hexagonal SrAu<sub>3</sub>Zn<sub>2</sub> in P6/mmm, #191
functional: r2SCAN meta-GGA
cell length a: 5.852 angstrom
c: 4.069 angstrom